Computed values

Q: What does DFT-HSE06 give for Li2GeS3 (Cmc21, no. 36)?
A: The theoretical least direct gap is 3.76 eV.

Task: estimate the DFT-HSE06 result for NaIrSe2 (sodium iridium selenide) (P-3m1, no. 164).
Answer: theoretical least direct gap 1.96 eV and theoretical band gap with spin-orbit coupling 1.79 eV

Task: estimate the DFT-HSE06 result for CuMg2GaS4 (I-42m).
Answer: theoretical least direct gap 2.96 eV

Q: What does DFT-HSE06 give for K2Sr(CO3)2 (R-3m)?
A: The theoretical least direct gap is 5.79 eV and the theoretical band gap with spin-orbit coupling is 5.79 eV.

Q: What does DFT-HSE06 give for HgCdPCl (Pmma, no. 51)?
A: The theoretical least direct gap is 2.60 eV and the theoretical band gap with spin-orbit coupling is 2.61 eV.

Task: estimate the DFT-HSE06 result for Hg2GeS4 (I-42m, no. 121).
Answer: theoretical least direct gap 2.06 eV, density 5.56 g/cm³ and energy above competing phases -1 meV/atom

Task: estimate the r2SCANh result for RbAg5Se3 (rubidium silver selenide) (P4/nbm, no. 125).
Answer: theoretical least direct gap 0.24 eV, density 6.92 g/cm³ and energy above competing phases 9 meV/atom

Task: estimate the DFT-HSE06 result for LiIn2AsSe2 (I-4m2, no. 119).
Answer: theoretical least direct gap 1.46 eV and theoretical band gap with spin-orbit coupling 1.34 eV

Q: What does DFT-HSE06 give for Ga2TeS2 (I41md)?
A: The theoretical least direct gap is 3.12 eV and the theoretical band gap with spin-orbit coupling is 2.87 eV.

Q: What does DFT-HSE06 give for MnGeI4 (C2/m, no. 12)?
A: The theoretical least direct gap is 2.93 eV.

Q: What does DFT-HSE06 give for SrCa2As2 (strontium calcium arsenide) (P-3m1, no. 164)?
A: The theoretical least direct gap is 2.39 eV and the theoretical band gap with spin-orbit coupling is 2.16 eV.

Q: What does DFT-HSE06 give for Mg3V2O8 (magnesium vanadium oxide) (R-3m, no. 166)?
A: The theoretical least direct gap is 5.00 eV.
As measured, Mg3V2O8 (Cmce) has an optical gap of 3.85 eV (fundamental absorption boundary, optical absorption).

Task: estimate the DFT-HSE06 result for SnP2Se6 (R3).
Answer: theoretical least direct gap 1.57 eV

Task: estimate the DFT-HSE06 result for NaTl3S2 (Pmc21).
Answer: theoretical least direct gap 1.43 eV

Task: estimate the HSEsol result for pyrochlore Lu2Ti2O7.
Answer: theoretical least direct gap 4.43 eV, theoretical band gap with spin-orbit coupling 4.38 eV, density 7.59 g/cm³ and energy above competing phases 13 meV/atom
When Lu2Ti2O7 (Fd-3m) is measured, the density is 7290 kg/m³.

Task: estimate the DFT-HSE06 result for Cu2MgSiSeS3 (Cm, no. 8).
Answer: theoretical least direct gap 2.73 eV and theoretical band gap with spin-orbit coupling 2.72 eV